When CH₃CHCHC(CH₃)O* → CH₃CCHC(CH₃)O* + H* on Al/Ru-terminated RuAl(110) is calculated with rev-vdW-DF2 (remark: not checked against measurements), the reaction energy relative to isolated adsorbed species, without coadsorbate interactions is 0.03 eV.
When the gas-phase conversion of RuOF₄ to RuO(CH₃O)F₃ via protonolysis by CH₃OH with release of HF is calculated with CCSD(T)//ωB97X-D3(BJ) (remark: the same calculation in ωB97M-V missed its lab check on activation energies; its basis overbinds saddles with such heavy atoms, so the barrier is probably too low), the activation enthalpy ΔH‡ at 298 K for the singlet pathway from isolated reactants is -20.7 kJ mol⁻¹.
We ran r²SCAN on Sn on Si's site at the Frank partial of vacancy type in elemental silicon (Si) in Fd3̄m (Burgers vector 1/3⟨111⟩, line along ⟨110⟩, fault plane (111), core structure: 5/7 ring, with every atom fourfold, one defect per 15.4 Å of line) (remark: this method missed its lab check) and found that its dislocation binding energy of the defect with charge 0, positive if attractive is 0.69 eV.
We ran r²SCAN on the Cu-O pair (Cu on Ir's site and O off-centre on a vacant Ir site) in iridium (Ir) in Fm3̄m (3.34 Å pair in a 108-site cell, parent sites 3.85 Å apart, 2 host atoms common to both first shells, O–Ir coordination number 3) (remark: this method missed its lab check on indium's pairs in Cu and Ag; may include binding to the vacancy beside O) and found that its E_bind (> 0 attractive, < 0 repulsive) is -0.018 eV.
We ran HSE06 on a Si dangling bond (backed by two Si and one Ge) with added SH near the interface of HfO2/SiO2 on Si0.75Ge0.25(001) strained to Si (depth 0.5 Å in Si₀.₇₅Ge₀.₂₅ from interface 1, upper Si₀.₇₅Ge₀.₂₅(001)/SiO₂ interface) (remark: one site in one model; its depth differs with its charge) and found that its M_tot (spin) for charge state 0 is 0.00 μ_B.
We ran GGA-PBEsol on rutile TiO₂ codoped with 1 Dy_Ti and 1 Ta_Ti per 16 f.u. (clamped single-domain crystal at 0 K, lowest-energy atomic arrangement found, optimized at zero stress, space group Cm, referred to ideal rutile axes a ≤ b) (remark: the same calculation in r2SCAN+rVV10 missed its lab check; the rutile cell can't hold a distortion that may lower it; functionals disagree on how polar it is; undoped rutile TiO2 comes out much too soft) and found that its avg. static dielectric constant κ is 259, its static dielectric constant ε_0 in the a direction is 282, its static relative permittivity along the b axis is 282 and its c-axis static dielectric constant is 214.
When a Pdᵢ center in ordered Mg₀.₂₅Zn₀.₇₅Se in P4̄3m (ordered alloy) is calculated with r²SCAN with HSE06 band edges (remark: a lower state may be missing), the E_ZPL (electron capture, initial charge +1) is 1.81 eV, the relaxation energy for electron capture in charge state +1 is 0.62 eV and the emission FWHM at 300 K for electron capture in charge state +1 is 0.43 eV.
We ran r²SCAN on the Ca_Ga-P_N complex in gallium(III) nitride (GaN) (net charge +1 e) (remark: such values missed their lab check) and found that its initial-state N 1s core-level binding energy shift relative to the pristine crystal for an atom 3.8 Å from the defect center is 0.20 eV, its initial-state N 1s core-level binding energy shift relative to the pristine crystal for an atom 5.6 Å from the defect center is 0.72 eV and its initial-state N 1s core-level binding energy shift relative to the pristine crystal for an atom 5.7 Å from the defect center is 0.69 eV.
When an O atom (of a hydroxyl; neighbours Ga at 1.96 Å (which has 5 O), In at 2.26 Å (6 O), In at 2.26 Å (6 O); H at 1.004 Å; 1.0 Å from the defect) at interstitial H (charge +1; as a hydroxyl; nearest metals Ga at 2.5 Å, Ga at 2.5 Å, Zn at 2.6 Å, In at 2.7 Å and In at 2.7 Å) in amorphous In-Ga-Zn oxide (In:Ga:Zn = 2:1:2) (1 eV broadening, energy scale calibrated to ZnO's measured peak) is calculated with LAK with a full core hole on r²SCAN geometries (remark: not checked against measurements; a learned potential made the glass; includes a lasting rearrangement of the glass), the peak absorption cross section at the oxygen K edge (1st peak out of 2) is 0.84 Mb and the O K-edge XANES peak height (absolute cross section, 2nd of 2 peaks) is 1.54 Mb.
When a C atom (in C4H11NSi; bonded to 3 H and C; 3.3 Å above the adsorbate-free surface's top heavy atom) of reacted SiH3(NEt2) (split into C4H11NSi (on O and Ru) and 2 × H (on Ru)) on Ru(0001), with a quarter layer of O in hcp hollows (2×2) (coverage 0.99 per nm²) is calculated with r²SCAN on r²SCAN+rVV10 geometries (remark: other products may be lower), the C Bader charge (ground state) is 0.03 e.
We ran rev-vdW-DF2 on the reaction ScI3* + Si* → ScI2* + SiI* on Sc/Si-terminated ScSi(010) (axes c < a < b) (remark: this method puts whole depositions too far uphill) and found that its reaction energy relative to isolated adsorbed species, without coadsorbate interactions is 1.47 eV.
We ran r²SCAN+rVV10 on the etch step (*Ge)2(*GeH)Ge• + PF5(g) → (*Ge)2(*GeH)GeF + PF4(g) (the dangling bond taking F from PF5) on Ge(100)-(2×1), with one H on each dimer atom (1.28 nm² cell) (remark: not checked against measurements; a state is metallic, and so sensitive to the k-mesh) and found that its E_ads = E(surface + reactant) − E(surface) − E(reactant) is -0.46 eV.
When the Cl_Se-In_Zn complex in zinc(II) selenide (ZnSe) (ground-state structure at each charge state q) is calculated with HSE06 (remark: not checked against measurements), the defect relaxation volume for q = 0 is 12.5 Å³, the min. slope of formation energy vs. (001) biaxial tensile strain across orientational variants of the defect, charge 0 is -78 meV/%, the upper bound over defect orientations of the formation energy change per unit tensile biaxial strain in the (001) plane, defect charge 0 is 32 meV/%, the strain derivative of the defect formation energy for uniaxial stress along [110] (tensile strain positive), charge state 0, minimum over defect orientations is -45 meV/% and the strain sensitivity of the defect formation energy under [110] uniaxial tensile stress, signed maximum over orientations (q = 0) is 51 meV/%.
When the Mo_In-Zn_In complex in cubic indium sesquioxide (ground-state structure at each charge state q) is calculated with r²SCAN (remark: not checked against measurements), the V_rel (q = +2, E_F = VBM) is -4.3 Å³, the relaxation volume at charge +2, Fermi level at the bottom of the conduction band is 6.5 Å³, the minimum dE_f/dε over defect orientations for biaxial tensile strain in the (001) plane, q = +2, E_F at the VBM is 16 meV/%, the max. slope of formation energy vs. (001) biaxial tensile strain across orientational variants of the defect, q = +2, E_F = VBM is 71 meV/%, the lowest slope of formation energy vs. tensile strain among defect orientations, uniaxial stress along [110], charge +2, Fermi level at the valence band maximum is -14 meV/% and the max ∂E_form/∂ε for [110] uniaxial stress, tension positive, maximum taken over orientations, charge state q = +2, ε_F = VBM is 32 meV/%.
When the Ga_Al-Hᵢ complex in theta-aluminium oxide (charge -1, C1 symmetry, local vibrational mode: the 3rd highest of 3, a bend or wag of H across its bonds to Al and Al) is calculated with r²SCAN, the ω_harm is 1243 1/cm.
When the polar orthorhombic Pca21 phase of ZrO₂ codoped with nitrogen on 3.12% and chlorine on 3.12% of the anion sites (Zr₃₂O₆₀N₂Cl₂ simulation cell under stress-free conditions, homogeneous 180° switching with the roles of the ferroelectric and spacer layers reversed) is calculated with LDA (remark: not checked against measurements), the transition-state energy for polarization switching, relative to the initial polar state is 80.8 meV per formula unit, the ΔE between final and initial polarization states, E_final − E_initial, with dopants kept on their original sites is 79.0 meV per formula unit and the spontaneous polarization P_s (half the switched charge along c) is 43.8 μC cm⁻².
We ran HSE06 on the Ga_Si-Cuᵢ complex in alpha-quartz silicon dioxide in P3₂21 (charge +1, spin 1/2, about C1 symmetry, nucleus: O with 2 Si at 1.63 to 1.66 Å and 1 Cu at 2.37 Å, 2.37 Å from the atom with the most spin) and found that its ¹⁷O HFC principal value A_ii (lowest in magnitude) is -6.85 MHz, its ¹⁷O principal hyperfine coupling constant (middle by magnitude) is -6.93 MHz, its ¹⁷O A-tensor eigenvalue of largest magnitude is -18.5 MHz and its A_iso^core(¹⁷O) is 2.59 MHz.
When a surface Si atom (bonded to 4 Ni and Si, and to N of the adsorbate; 0.1 Å above the adsorbate-free surface's top heavy atom) beside intact adsorbed SiH2(NHtBu)2 on pristine (010) facet of Pnma NiSi (smallest lattice constant b) (adsorbed at an areal density of 0.44/nm²) is calculated with r²SCAN ΔSCF on r²SCAN+rVV10 geometries (remark: its lab check passed, but had no case like this; the thin slab distorts; the surface is metastable, as it has a lower form), the Si 2p3/2 core-level binding energy relative to E_F (calibrated against one experimental peak) is 99.92 eV, the Si 2p3/2 core-level shift with respect to the substrate line is 0.36 eV, the Si 2p3/2 CLS in the initial-state approximation, relative to the substrate peak is 0.34 eV and the relaxation contribution to the Si 2p3/2 chemical shift with respect to the substrate peak is 0.02 eV.
When the Mg_B-Hᵢ complex in cubic boron nitride (ground-state structure at each charge state q) is calculated with r²SCAN (remark: not checked against measurements), the lowest principal value of the force dipole tensor at defect charge q = +1, Fermi level at the top of the valence band (positive when it dilates the crystal) is 28.0 eV, the P_2 (principal elastic dipole components ordered P_1 ≤ P_2 ≤ P_3, positive = expansive), q = +1, E_F = E_VBM is 28.9 eV and the largest principal value of the elastic dipole tensor in charge state +1 with the Fermi level at the VBM (positive for lattice expansion) is 33.9 eV.
When the reaction C2H2(g) → C2H2* (addition to dangling bonds; one C atom bonds to each site) at two top atoms that face each other across a trough (bare C and bare C) on otherwise hydrogen-terminated diamond(110) (in-plane supercell area 1.07 nm²) is calculated with HSE06-D3(BJ)//r²SCAN+rVV10 (remark: not checked against measurements), the adsorption energy before reaction, E(adsorbed) − E(separated) is -0.28 eV and the reaction energy ΔE, separated reactants → product is -4.98 eV.
When an N atom (in C7H10NZr; bonded to 2 C and Zr, and to Zr of the surface) of the adsorbed product of the step O-Zr(C5H5)(NMe2)2* → O-Zr(C5H5)(NMeCH2)* + HNMe2 (earlier: ZrCp(NMe2)3 binds at O-H and loses NMe2 as HNMe2) on hydroxylated (1̄11) surface of monoclinic ZrO₂ with 4.5 bridging OH groups per nm² (adsorbed at an areal density of 0.75/nm²) is calculated with r²SCAN ΔSCF on r²SCAN+rVV10 geometries (remark: its lab check passed, but had no case like this; the product may have lower forms), the binding energy E_b of the nitrogen 1s level with respect to the vacuum level of the surface without adsorbates (calibrated to one measured line) is 402.23 eV.
We ran r²SCAN on r²SCAN+rVV10 geometries on a slab model of the monoclinic ZrO₂ (1̄11) surface (P21/c, free-standing, 6 cation layers) (clean surface, co-doped with 1 Ta for Zr and 1 N for O per 44 Å² cell, placed in the outermost cation layer) (remark: not checked against measurements) and found that its Ta solution energy with monoclinic TaON as source and monoclinic ZrO₂ as sink is 0.072 eV per Ta and its Δ(E_vac,near − E_vac,far) on doping (faces near to and far from the dopants) is -0.20 eV.
We ran r²SCAN-D4/SMD//B3LYP-D4 on neutral Ge–O bond hydrolysis in GeH₂(SiH₃)–OH (SiGe cluster model) in water (3 additional explicit water molecules, pure water, associative mechanism) (remark: this method missed its lab check; in ωB97M-V/SMD it lies below a neighboring minimum, so is no barrier from that side) and found that its Gibbs energy change at 25 °C on going from the separated reactants to transition state 1 (Ge-O formation accompanied by 2 H transfers) is 86.7 kJ mol⁻¹ and its ΔG(TS2, Ge–O cleavage + 2 H transfers) vs. separated reactants at 25 °C is 86.2 kJ mol⁻¹.
When gaseous Bi(vinyl)2 (name: divinylbismuth) is calculated with binary-encounter-Bethe (BEB) theory on G0W0 levels//ωB97X-D3(BJ) (remark: not checked against measurements), the Maxwellian electron-impact ionization rate coefficient at T_e = 2 eV is 1.1e-15 m³/s, the Maxwellian electron-impact ionization rate coefficient at T_e = 3 eV is 6.4e-15 m³/s, the Maxwellian electron-impact ionization rate coefficient at T_e = 5 eV is 3.2e-14 m³/s and the Maxwellian electron-impact ionization rate coefficient at T_e = 10 eV is 1.4e-13 m³/s.